When ScBa$_2$P$_2$ [No. 72] is calculated with r²SCAN+rVV10, the volume is 30.1 Å³ per atom.
We ran r²SCAN+rVV10 on UCu$_2$Na$_2$Te$_4$ [No. 12] and found that its partial DOS of Cu 3d states at E$_F$ per eV and Cu atom is 0.048, its partial DOS of U 6d states at E$_F$ per eV and U atom is 0.075, its partial DOS of U 5f states at E$_F$ per eV and U atom is 1.51, its partial DOS of Te 5s states at E$_F$ per eV and Te atom is 0.003 and its partial DOS of Te 5p states at E$_F$ per eV and Te atom is 0.14.